Simulation summary

Formula	Space group	System	Method	Remark	Result	experimental value
WNb6Pd	I4/mmm	-	LDA	-	mean atomic volume 16.6 Å3/atom	-
Mo6AlGe	Pm-3	-	HSE06	-	mean atomic volume 14.9 Å3/atom	-
PtMoTe4	P-6m2	-	LDA	-	formation enthalpy -0.18 eV per atom	-
In2CS	I-42d	-	DD-r2SCANH	-	calculated lowest direct band-gap energy E_dir 1.589 eV	-
In3Al2P4Sb	R3m	lattice fixed to that of In3Ga2P4Sb	r2SCAN	-	average nearest-neighbor distance ⟨dNN⟩ 2.481 Å; average distance from the Al site to its 4 nearest neighbors 2.454 Å	-
Ba4PCl5	Immm	-	PBEsol	doubtful	direction-averaged hole mass mh (harmonic mean) 2.320 m_0	-
Ag2InSn	Amm2	-	PBEsol	-	K0 73 GPa	-
Co2B (dicobalt boride)	I4/mcm	(001)-plane biaxial strain: +1.6%	PBEsol	without LO-TO splitting	highest-frequency Γ mode without LO–TO splitting 499 1/cm	-
Ba2LaTaO6	R-3	(10-10)-plane biaxial strain: -1.2%	PBEsol	-	lowest ω_opt(Γ) (< 0 if imaginary) 59.91 1/cm	-
Sr4Br7Cl	Pm	-	TM	-	mean atomic volume 33.6 Å3/atom	-
AgBrCl	P21/m	-	HSE06+D3(BJ)	-	mean atomic volume 25.0 Å3/atom	-
Zn2Hg4Se5Te	P3m1	(10-10)-plane biaxial strain: +3%	PET-MAD-S 1.6 (machine-learned potential)	-	mean atomic volume 29.0 Å3/atom	-
alpha-tin(II) sulfide	Pnma	P = 1 GPa	PBEsol	without LO-TO splitting	highest-frequency Γ mode without LO–TO splitting 276 1/cm	-
Ra2SrBr6	P-62m	lattice fixed to that of Ba2SrBr6	r2SCAN	-	average nearest-neighbor distance ⟨dNN⟩ 3.268 Å; average distance from the Ra site to its 9 nearest neighbors 3.421 Å	-
Mg5Zn2O7	I4/mmm	P = 2.5 GPa	r2SCAN	-	volumetric change -1.363 %	-
Mg3ZnO4	C2/m	(010)-plane biaxial strain: -1.6%	PBEsol	-	strain energy per atom 6.130 meV atom⁻¹; average in-plane stress (tensile positive) -6.104 GPa	-
CdAl2SeTe3	P1	-	r2SCAN	without LO-TO splitting	highest-frequency Γ mode without LO–TO splitting 347 1/cm	-
TaNbSi3C5	P3m1	at 6 GPa	PBEsol	-	calculated band-gap energy 0.00 eV	-
In2PAs	C2/m	-	r2SCAN	-	DOS near EF (about ±0.4 eV) 0.460 states/eV per atom; largest normal-mode wavenumber at the simulation cell's Brillouin-zone center 234.4 1/cm	-
Y3Al2InN6	C2/m	-	TM	-	calculated lowest direct band-gap energy E_dir 1.525 eV	-
Ba2AlTaO6 (barium aluminum tantalate)	Fm-3m	P = 2 GPa	LDA	-	lowest ω_opt(Γ) (< 0 if imaginary) 143.2 1/cm; average ε∞ 4.706; directionally averaged long-wavelength refractive index 2.169; extraordinary minus ordinary refractive index 0.000	-
Li2NaTaS4	P-42m	-	r2SCAN	-	lattice parameter a 6.084 Å; c 6.864 Å; density ρ 2.261 g/cm^3; average nearest-neighbor distance ⟨dNN⟩ 2.407 Å; smallest first-neighbour distance of lithium 2.516 Å; maximum distance from Li to its first-shell neighbors 2.516 Å	-
1T-palladium diselenide	-	under +2.25% shear between [0001] and [1-100]	HISS	-	calculated band-gap energy 0.00 eV	PdSe2 (orthorhombic, Pbca): band gap = 0.4 eV (polycrystal, thermal gap, p-type)
MgH4O2I2	C2/m	-	LDA	doubtful: it includes the strain energy of another functional's geometry	formation enthalpy -1.36 eV per atom	-
In3GaSeS3	Pm	(001)-plane biaxial strain: -1%	PBEsol	doubtful: it relaxed to a cell whose proportions differ from the given one's by over 8%	mean atomic volume 22.5 Å3/atom	-
Tl2SnPbSe3	Cm	-	LDA	-	formation enthalpy -0.37 eV per atom	-
Mg2HgZn2O5	R3m	-	BEEF-vdW	-	mean atomic volume 13.5 Å3/atom	-
MoPd3	P63/mmc	-	SOGGA11	-	elastic stiffness coefficient c33 338.8 GPa; elastic stiffness coefficient c44 58.72 GPa; largest normal-mode wavenumber at the simulation cell's Brillouin-zone center 217.2 1/cm; VRH Poisson's ratio 0.328; longitudinal wave speed cL in a polycrystal 5.113 km/s; S-wave velocity of the polycrystalline material 2.586 km/s	-
Sc3Ni2Cd	P4/mmm	-	BLYP	without LO-TO splitting	highest-frequency Γ mode without LO–TO splitting 249 1/cm	-
YSc4AlN6	Pmmm	-	r2SCAN	-	mean atomic volume 11.5 Å3/atom	-
AuCuAl	Ama2	-	HSE06	-	calculated band-gap energy 0.00 eV	-
In2NAs	P3m1	(10-10)-plane biaxial strain: -3%	r2SCAN	doubtful	room-temperature resistivity 51.1 uOhm cm	-